First-principles data

GGA-PBEsol predicts that Rh_Co in HfCo₄Ag (F4̄3m) (1-in-16 replacement) has a substitution energy E_sub of -0.17 eV.
GGA-PBEsol gives P_N in Zr₄BN₂ (P2₁/m) (1-in-8 replacement) (remark: doubtful: it relaxed to a cell whose proportions differ from the given one's by over 8%) a substitution energy E_sub of 2.22 eV.
HSE gives La_Ba in C14 Laves phase BaMg₂ (1-in-12 replacement) (remark: doubtful: it includes the strain energy of another functional's geometry) a substitution energy E_sub of 0.08 eV.
HSE gives Pb substituting for Ag (next to 3 Te) in Rb2Ag2SeTe (P-6m2) (1 in 8) (remark: doubtful: it includes the strain energy of another functional's geometry) a substitution energy E_sub of 1.68 eV.
GGA-PBEsol gives Ge substituting for Si in La2RhSi3 (P6/mmm) (1 in 12) a substitution energy E_sub of 0.09 eV.
HSE gives Cd_In in InGa₅P₆ (R3) (1-in-4 replacement) (remark: doubtful) a substitution energy E_sub of 1.41 eV.
PET-OMAD-S (machine-learned potential) predicts that Ag substituting for Rh (11-fold site) in ScRh6P4 (P-6) (1 in 18) (remark: doubtful) has a substitution energy E_sub of 1.97 eV.
HSE gives Te_I in Sr₄AuN₂I (R3̄m) (1-in-4 replacement) (remark: doubtful: it includes the strain energy of another functional's geometry) a substitution energy E_sub of 1.91 eV.